Simulation summary

Q: What does r2SCAN give for TbAl (Pbcm) (remark: metallic, and in good metals electrons carry most of the heat)?
A: The bulk over shear modulus is 1.44, the longitudinal sound speed is 4.45 km/s, the transverse sound speed is 2.68 km/s, the mean sound speed is 2.96 km/s, the Debye temperature is 308 K and the minimum lattice thermal conductivity is 0.67 W/(m K).

Q: What does r2SCAN give for Y<sub>2</sub>AgP<sub>2</sub>O (C2/m, no. 12)?
A: The bulk over shear modulus is 2.57, the longitudinal sound speed is 5.17 km/s, the transverse sound speed is 2.62 km/s, the mean sound speed is 2.93 km/s, the Debye temperature is 329 K and the minimum lattice thermal conductivity is 0.82 W/(m K).